Calculations on Mg₂HfIn (P4/mmm, tetragonal) with HSE06 yield a lowest optical phonon at the zone centre (negative if imaginary) of 116.7 cm⁻¹. With r²SCAN+D3(BJ), we obtain for TiMoS₂Te₂ (P3m1, trigonal) (+4.5% shear strain between [11-20] and [0001]) a lowest optical phonon at the zone centre (negative if imaginary) of 20.15 cm⁻¹. Calculations on TlCu₂InCl₆ (R-3, rhombohedral) (at 4 GPa) with HSE06 yield a lowest optical phonon at the zone centre (negative if imaginary) of 23.86 cm⁻¹. Calculations on ordered Ta₀.₇₅Nb₀.₂₅ (Cmcm, orthorhombic) with PET-OMAD-S (machine-learned potential) yield a lowest optical phonon at the zone centre (negative if imaginary) of 69.12 cm⁻¹.